DFT results

compound; space group; case; method; remark; result
Cu (copper); Fm-3m; cobalt impurity atom on the (100) facet, Co line density of one atom per 7.6 Å of ledge, unreconstructed vicinal (9 -1 1) face with ledges along [011] and terraces 11.4 Å across; PBEsol; the same calculation in r2SCAN+rVV10 missed its lab check; "energetic preference for the best step site over the best terrace site (positive for accumulation at steps) 0.20 eV; step energy change Δβ per unit length (Co moved from terrace to step) -26 meV/Å; log10 enrichment factor of the preferred step site over the preferred terrace site from dilute-limit Boltzmann statistics at 25 °C 3.3; log10 enrichment factor of the preferred step site over the preferred terrace site from dilute-limit Boltzmann statistics at 200 °C 2.1; log10 enrichment factor of the preferred step site over the preferred terrace site from dilute-limit Boltzmann statistics at 400 °C 1.5"
Mo (molybdenum); Im-3m; gold impurity atom on the (110) facet, Au line density of one atom per 8.1 Å of ledge, unreconstructed vicinal (5 4 -1) face with ledges along [1-11] and terraces 11.5 Å across; RPBE on rescaled PBEsol geometries; "the same calculation in r2SCAN+rVV10 missed its lab check; a single point with large forces left, so relaxing it would change the energy"; "energetic preference for the best step site over the best terrace site (positive for accumulation at steps) 0.26 eV; step energy change Δβ per unit length (Au moved from terrace to step) -31 meV/Å; log10 enrichment factor of the preferred step site over the preferred terrace site from dilute-limit Boltzmann statistics at 25 °C 4.4; log10 enrichment factor of the preferred step site over the preferred terrace site from dilute-limit Boltzmann statistics at 200 °C 2.7; log10 enrichment factor of the preferred step site over the preferred terrace site from dilute-limit Boltzmann statistics at 400 °C 1.9"
Ir (iridium); Fm-3m; adsorbed Cl* on the (111) facet, (332) vicinal, no reconstruction, step B (close-packed, triangular microfacet), 12.5 Å terraces, 1 Cl/8.1 Å of step; r²SCAN+rVV10 on rescaled PBEsol geometries; this method missed its lab check; "energetic preference for the best step site over the best terrace site (positive for accumulation at steps) 0.57 eV; step energy change Δβ per unit length (Cl moved from terrace to step) -70 meV/Å; log10 enrichment factor of the preferred step site over the preferred terrace site from dilute-limit Boltzmann statistics at 25 °C 9.6; log10 enrichment factor of the preferred step site over the preferred terrace site from dilute-limit Boltzmann statistics at 200 °C 6.1; log10 enrichment factor of the preferred step site over the preferred terrace site from dilute-limit Boltzmann statistics at 400 °C 4.3"